First-principles data

According to r2SCAN meta-GGA, Pd2Pt2Ni7 in C2/m (on the lattice of Co2Pt2Ni7) has a magnetic moment per atom of 0.6 μB per atom.
At the PET-OMat-S (machine-learned potential) level, B2NbV in No. 2 shows a Voigt–Reuss–Hill shear modulus of 195.3 GPa, a Young's modulus (Voigt–Reuss–Hill average) of 466.9 GPa, a maximum zone-centre vibrational frequency of the computational cell of 810.8 cm^-1, a relative energy E_rel (reference: Amm2 ordering) of 14.80 meV/atom, a Poisson's ratio (Hill) of 0.196 and an isotropic aggregate VP of 8.859 km/s.
At the GGA-PBEsol level, ClH3Pb2 in No. 164 shows a min. optical phonon freq. at Γ (imag. as negative) of -515.7 cm^-1, a 589 nm reflectivity of 41.45 %, a refractive index at 589 nm of 3.848, an extinction coefficient k at 589 nm of 1.669, a refractive index at 193 nm of 1.024 and an extinction coefficient k at 193 nm of 2.140.
According to r2SCAN meta-GGA, CoSbS (cobalt sulfoantimonide) in No. 14 has a mean bond length between the Sb site and its 4 nearest neighbours of 2.520 angstrom.
At the r2SCAN meta-GGA level, F3In2P3Sc2 in No. 5 (-1.5% uniaxial strain along [010]) shows an atomic volume of 20 A^3/atom.
At the GGA-PBEsol level, AsBGaP in No. 25 shows a min. optical phonon freq. at Γ (imag. as negative) of 124.8 cm^-1.
According to DFT-LDA, PdNi2Al in P4/mmm has a magnetic moment per atom of 0.1 μB per atom.
According to M06, In2K2S3Te in No. 5 has a theoretical minimum direct band gap of 3.241 eV.
At the rev-vdW-DF2 level, Ag3InPd3Sb in No. 44 (+2.4% biaxial strain in the (010) plane, other dimensions held) shows a D(E) averaged from about 0.2 eV below to about 0.2 eV above EF of 0.389 states/eV per atom.
According to r2SCAN meta-GGA, AgCaCoSi2 in No. 119 has a theoretical energy band gap of 0.0 eV.
According to GGA-PBEsol, CuAlF4 in P-43m (at 4 GPa) has an atomic volume of 13 A^3/atom.
At the rVV10 level, VPtSe2Te2 in Cm (spins up-up-down) shows a magnetic moment per atom of 0.1 μB per atom.
At the r2SCAN+D3(BJ) level, Zr2NbSnS8 in P2/m shows a heat of formation of -1.4 eV atom⁻¹.
Measurements on Bi2Se3 (tetradymite type, R-3m) find a band gap of 0.28 eV. According to WC, Bi2Se3 in P31c has a theoretical minimum direct band gap of 0.680 eV.
According to PBEsol+D3(BJ), F6Li8S in No. 148 has a theoretical minimum direct band gap of 4.945 eV.
According to GGA-PBEsol, CrRh6Ru2 in No. 12 has an atomic volume of 13 A^3/atom.
At the r2SCAN+rVV10 level, Bi2InSbTe6 in Pm shows an atomic volume of 34 A^3/atom.
At the HSE06 hybrid DFT level, As2B3N in No. 156 (remark: doubtful: it includes the strain energy of another functional's geometry) shows a heat of formation of 0.1 eV atom⁻¹.
At the GGA-PBEsol level, Ca6Zn2N in Fm-3m (remark: doubtful) shows a D(E) averaged from about 0.2 eV below to about 0.2 eV above EF of 0.881 states/eV per atom.
At the vdW-DF2 level, Rh2CoPb in I4/mmm shows a magnetic moment per atom of 0.5 μB per atom.
At the DFT-LDA level, GaGeZn2 in No. 51 shows a D(E) averaged from about 0.2 eV below to about 0.2 eV above EF of 0.332 states/eV per atom.
At the PET-OMat-S (machine-learned potential) level, GaMnNiPt in No. 216 (remark: without LO-TO splitting) shows a maximum zone-center phonon frequency (no LO-TO splitting) of 217 cm^-1.
At the GGA-PBEsol level, CoFe4Pd3 in No. 123 shows a D(E) averaged from about 0.2 eV below to about 0.2 eV above EF of 0.771 states/eV per atom, a spin polarisation near the Fermi level of -63.95 % and a largest single-site spin moment (m_max) of 2.971 μ_B.
At the MACE-MPA-0 (machine-learned potential) level, Pt2Al in Pmma (-3% biaxial strain in the (100) plane, other dimensions held) shows a strain-induced change in total energy of 46.68 meV/atom and a direction-averaged in-plane stress σip (positive for tension) of -18.30 GPa.
According to GW (G₀W₀@HSE06), GaN6Sc4Y in No. 156 (on the lattice of YSc4InN6) has a theoretical energy band gap of 1.4 eV.
According to DFT-LDA, C2Hf4PbSe in No. 187 has a D(E) averaged from about 0.2 eV below to about 0.2 eV above EF of 0.298 states/eV per atom.
At the r2SCAN+D3(BJ) level, HfZr2S3Te3 in Cm (at 3 GPa) shows an atomic volume of 25 A^3/atom.
According to r2SCAN+rVV10, Ba2Br2S in No. 166 has a reciprocal of the direction-averaged inverse hole effective mass of 1.219 m_e, a Voigt–Reuss–Hill shear modulus of 9.05 GPa, a Young's modulus (Voigt–Reuss–Hill average) of 23.45 GPa, an elastic constant C11 of 43.40 GPa and an elastic constant C12 of 14.79 GPa.
According to r2SCAN meta-GGA, CsAuHgSe2 in Cmme has an atomic volume of 32 A^3/atom.
According to r2SCAN+SOC, Sc3CoPt2 in P4/mmm has a magnetic moment per atom of 0.1 μB per atom.
According to GGA-PBEsol, AlOsRuZr in No. 216 has an atomic volume of 15 A^3/atom.
At the SevenNet-0 (machine-learned potential) level, Al3CoRu2 in No. 65 shows a min. optical phonon freq. at Γ (imag. as negative) of 85.27 cm^-1.